Crystal & Case & Theory & Remark & Wave number (harmonic) [cm-1] \\
\hline
α-cristobalite SiO$_2$(101) slab bearing 4.9 single silanols (≡Si-OH) per square nanometer of surface & band of the torsion of OH bonded to Si (the higher in wavenumber of 2 such; one mode per cell) at the reacting site after the step Hf-O-H* + GaMe3 → Hf-O-GaMe2* + CH4 (earlier: HfCl4 binds at O-H and loses Cl as HCl, then H2O replaces the grafted group's Cl with OH, releasing HCl (three times)), cell area 1.6 nm² & PBEsol & such values missed their lab check in r2SCAN+rVV10; the product may have lower forms & 919 \\